DFT results

Within ωB97M-V/SMD//B3LYP-D4 with no outer waters, the uncharged aqueous species [Hg(NO3)2(H2O)4] (distorted octahedral, singlet, ligand bound by 2 O; ligand, in any protonation state: nitrate) is found to have an IAO charge on Hg of 1.52 e, an average IAO charge per NO3 ligand of -0.86 e, a mean IAO partial charge on the H₂O ligands of 0.05 e and an IAO partial charge of the most positively charged hydrogen atom of 0.433 e.